Computed values

Zn2SnO4 [P4122], wavelength: 193, thickness: 2000, diameter: 50, bias: 3, gap: HSE06, bands: semilocal / a photodiode's simulation (drift-diffusion, with HSE06's gap and AMSET on r²SCAN's bands) / photodetector bandwidth: 10.63 GHz / photodiode quantum efficiency (QE) at 193 nm: 100 % / bandwidth × quantum efficiency: 10.63 GHz / J_sat: 607.3 A/cm²
rhombohedral Sr3Sb2Te2S4 [R-3m] / a photodiode's simulation (drift-diffusion, with HSE06's gap and AMSET on r²SCAN's bands) / photodetector bandwidth: 8.74 GHz / bandwidth × quantum efficiency: 8.74 GHz / J_sat: 3721.5 A/cm² / photodiode quantum efficiency (QE) at 405 nm: 100 %
orthorhombic CdSiN2 [Pna21] / a photodiode's simulation (drift-diffusion, with HSE06's gap and AMSET on r²SCAN's bands) (remark: for evenly absorbed light, since the calculation absorbs none) / photodetector bandwidth: 22.61 GHz / J_sat: 5820.6 A/cm²
monoclinic InSbS [C2/m] / a photodiode's simulation (drift-diffusion, with HSE06's gap and carriers and r²SCAN+rVV10's spectrum) (remark: for evenly absorbed light, since the calculation absorbs none) / photodetector bandwidth: 4.45 GHz / J_sat: 612.5 A/cm²
tetragonal Ag2HgO2 [P43212] / a photodiode's simulation (drift-diffusion, with HSE06's gap and AMSET on r²SCAN's bands) / photodetector bandwidth: 1.74 GHz / bandwidth × quantum efficiency: 1.74 GHz / J_sat: 65.7 A/cm² / photodiode quantum efficiency (QE) at 248 nm: 100 %
orthorhombic BaAl2Se2S2 [Cccm] / a photodiode's simulation (drift-diffusion, with HSE06's gap and AMSET on r²SCAN's bands) / photodetector bandwidth: 3.16 GHz / bandwidth × quantum efficiency: 3.16 GHz / J_sat: 269.1 A/cm² / photodiode quantum efficiency (QE) at 213 nm: 100 %
trigonal tungsten sulfoselenide [P-3m1] / a photodiode's simulation (drift-diffusion, with HSE06's gap and carriers and r²SCAN+rVV10's spectrum) (remark: for evenly absorbed light, since the calculation absorbs none) / photodetector bandwidth: 46.66 GHz / J_sat: 22440.2 A/cm²
tetragonal germanium diselenide [I-42d] / a photodiode's simulation (drift-diffusion, with HSE06's gap and AMSET on r²SCAN's bands) / photodetector bandwidth: 3.57 GHz / bandwidth × quantum efficiency: 3.57 GHz / J_sat: 269.4 A/cm² / photodiode quantum efficiency (QE) at 213 nm: 100 %